Calculated properties

InSr3P3 in Pnma was studied in r²SCAN+rVV10, where its bulk modulus B equals 46 GPa.